Simulation summary

orthorhombic Nb2RuIrO8 (No. 65)
functional: PBE
net magnetic moment: 0.1 μB per atom